DFT results

MgO (space group Fm-3m), Nb on Mg's site, neutral, 3 unpaired electrons | HSE06 (partly with r²SCAN force constants) + T-matrix (remark: not checked against measurements; leaves out scattering by the defect's spin or reorientation) | lowest resonance frequency of phonon scattering from scattering phase shifts, sharp and broad resonances alike: 6.3 THz